## Mn at the coincidence interface of Ru(0001) with O-terminated α-quartz SiO2(0001), most stable interstitial site, one solute atom per 0.82 nm², matched at 13:4 surface cells, rotated by 13.9°, SiO2 strained by -0.9% and -0.9%
r2SCAN results
remark: not checked against measurements; an idealized interface, with no sites tried inside the SiO2
E$_{seg}$ vs. substitutional solute in bulk Ru (E$_{seg}$ < 0: segregation favored): -1.59 eV

## surface reaction Al(C$_2$H$_5$)F$_2$_ads → AlF$_2$_ads + C$_2$H$_5$_ads on Al$_3$Ta(110), Al termination
rev-vdW-DF2 results
Al-C bond length in the transition state (breaking bond): 3.10 angstrom
magnitude of the imaginary frequency at the transition state in the rigid-slab approximation: 58 cm-1
net charge on the adsorbate at the saddle point (Bader partitioning): -1.18 e
ZPE(TS) − ZPE(reactant state): -0.03 eV

## interstitial O in a stack of monoclinic HfO2(010) between W(110) electrodes with 5.6 more O per nm², 1.5 Å from the electrode's outer plane at interface 1, 9.4×10¹³ per cm²
r2SCAN results
remark: one site in one model; only its sign was checked against measurements
electron barrier shift (positive for an increase in effective work function): 0.03 eV

## HBr on hydroxylated anatase TiO$_2$(001) with 4.7 terminal OH per nm², adsorbed as the whole molecule, 0.78 per square nanometre
r2SCAN+rVV10 results
remark: the real surface's reconstruction is left out; at best metastable, as a reacted form is lower in r2SCAN+rVV10
E$_{def}$(surface): 0.06 eV
ΔE$_{def}$ of the adsorbate: 0.03 eV
adsorbate-surface interaction energy E$_{int}$ at the adsorbed geometry: -0.51 eV
non-local van der Waals contribution to the adsorption energy: -0.11 eV
zero-point vibrational energy difference upon adsorption: 0.05 eV
largest harmonic wavenumber of the adsorbed species: 1994 cm-1